LuScSb2 (R-3m, #166) | r²SCAN | average volume per atom: 26.7 Å³/atom
ilmenite-type CuVO3 (R-3, #148), gap: G0W0, wavelength: 589, thickness: 30 | r2SCAN+U with independent particles and G0W0's gap, at long wavelengths | independent-particle refractive index in the long-wavelength limit: 4.73 | static birefringence Δn (IPA): 0.422
LaCr3O6 (Cmcm) | r2SCAN+U | net magnetization: 0.00 μ_B/atom
BaGa2Al2Se7 (Pmn21, #31) | r²SCAN | net magnetization: 0.00 μ_B/atom
Mo3O7F2 (C2, #5) | r²SCAN | plasma energy (minimum over polarisation directions): 3.53 eV | ratio of the two largest principal plasma energies (smaller/larger): 0.91 | solar absorptivity of a planar surface: 52 % | daylight transmittance at a film thickness of 200 nm: 18 % | −ε1/ε2 at 555 nm: 0.00 | reflectance R at λ = 555 nm: 4 %
Mn3SbN (P-4m2, #115) | r²SCAN | E_f: -0.36 eV atom⁻¹
HfNbBi2 (P4mm, #99) | r2SCAN+D4 | average volume per atom: 26.2 Å³/atom
Li2Au2SnSb (P-4m2, #115) | GGA-PBEsol | bulk modulus B: 67 GPa
AlRe3O12 (Ia-3, #206), (100) surface plane | r²SCAN (remark: may be polar) | surface energy: 0.38 J/m2
Si2CTe (P-421m, #113) | r²SCAN | bulk modulus B: 36 GPa
CuMn3Se4 (P-43m, #215) | r²SCAN (remark: the magnetic order is undecided) | maximum atomic magnetic moment μ_max: 4.24 μ_B | saturation magnetization: 0.86 T | absolute spin polarisation at the Fermi level: 100 % | energetic preference for ferromagnetism over the lowest-lying alternative ordering: 0.0 meV per magnetic atom
Sn2As5 (C2/m, #12) | r²SCAN | average volume per atom: 27.5 Å³/atom
MgAl2SiN4 (Pmn21), temperature: 300 | r²SCAN | c-axis lattice thermal conductivity at 300 K from the Boltzmann transport equation with r2SCAN: 105.92 W/m·K
InHf6N4 (R-3m, #166) | GGA-PBEsol | shear modulus: 114 GPa | Young's modulus: 288 GPa
Li6BiTe2 (P-3m1, #164), (11-21) surface plane | r2SCAN+D4 | surface energy: 0.33 J/m2
Cd7SiAs6 (P213) | HSE | calculated band gap: 0.16 eV
TlScSe2 (R-3m) | HSE | calculated band gap: 1.03 eV
Cs2CdGeTe4 (Fddd, #70), (012) surface plane | r2SCAN+rVV10 | surface energy: 0.22 J/m2
NaSbO2 (Pca21), (010) surface | r2SCAN+rVV10 | surface energy: 0.13 J/m2
ZnSn3O6 (Ia-3, #206) | r²SCAN | absolute reflectance anisotropy between polarizations at 633 nm: 0 points | average interband ε2 from 800 to 2500 nm: 4.6 | volume-normalized absorption cross-section of a small spherical particle in water, averaged over λ = 700–1350 nm: 29.1 μm² per μm³ | volume-normalized absorption cross-section of a small spherical particle in water, averaged over λ = 400–700 nm: 10.1 μm² per μm³
NaTeO3 (R3) | HSE | calculated band gap: 1.57 eV
V2SiO4 (Pmma) | r2SCAN+U (remark: without scattering by spins) | κph,a (300 K, r2SCAN+U BTE): 26.37 W/m·K | b-axis κL at 300 K from the phonon BTE with r2SCAN+U: 23.86 W/m·K | r²SCAN+U Boltzmann transport lattice thermal conductivity κ_lat along [001] at 300 K: 23.76 W/m·K | phonon thermal conductivity κph in the direction where it is highest, from the Boltzmann equation with r2SCAN+U at 300 K: 26.37 W/m·K | average κL at 300 K without isotope scattering (r2SCAN+U, phonon BTE): 24.87 W/m·K
CuTiO3 (C2/m) | derived from displacements and Berry phases for the dielectric response (r2SCAN+U) | lowest polar phonon frequency: 148 cm⁻¹
LiMg2AlSe4 (I-42m, #121), temperature: 300 | Boltzmann equation in the hybrid HSE06 | average lattice thermal conductivity at 300 K (HSE06): 11.2 W/m·K | lattice thermal conductivity along the least conductive direction at 300 K (BTE, HSE06): 10.27 W/m·K | HSE06 Boltzmann-transport lattice thermal conductivity anisotropy (highest/lowest direction) at 300 K: 1.28 | mean ratio of phonon linewidth to phonon frequency at 300 K from the Boltzmann equation with HSE06 force constants: 0.95 % | κC/(κP + κC) at 300 K (phonon BTE, HSE06): 0.85 %
CsTlAg2I4 (P4/mcc) | r2SCAN+rVV10 | calculated band gap: 2.78 eV
Ga4OSe4 (P2/m) | r²SCAN | average volume per atom: 25.2 Å³/atom
PbSnTeSe (P4/nmm, #129) | r2SCAN+rVV10 | average volume per atom: 30.4 Å³/atom
AgIr3O8 (Cmmm), (310) surface | r²SCAN | surface energy: 1.22 J/m2
Ba2HgS3 (Pnma, #62), temperature: 300 | HSE | κL along the highest-κL direction (BTE, HSE06, 300 K): 1.43 W/m·K | directionally averaged lattice thermal conductivity κL of the isotopically pure crystal at 300 K from the HSE06 phonon BTE: 1.03 W/m·K | 4ph share of the total scattering rate of heat-carrying phonons at 300 K (HSE06 phonon BTE): 8.6 % | HSE06 BTE mean free path Λ50 at 50% thermal conductivity accumulation at 300 K: 17.9 nm | aa component of the lattice thermal conductivity tensor at 300 K (phonon Boltzmann equation, DFT-HSE06): 0.88 W/m·K | κph,b (300 K, HSE06 BTE): 1.43 W/m·K
InGe2P (Pmn21) | r2SCAN+rVV10 | average volume per atom: 24.0 Å³/atom
Fe2Zn (Immm, #71), (013) surface plane | r²SCAN | surface energy: 1.93 J/m2
PaNb3O6 (R-3, #148) | r²SCAN | average volume per atom: 15.0 Å³/atom